Simulation summary

DD-PBE0 on HSE06 geometries gives the Y-Y pair (Y_Al–Y_Al) in α-Al2O3 in R-3c (spin-1/2 center with charge +1 and roughly C1 symmetry) a N↑ − N↓ summed over all Al atoms of -0.02 electrons, a N↑ − N↓ summed over all O atoms of 1.01 electrons and a N↑ − N↓ summed over all Y atoms of 0.00 electrons.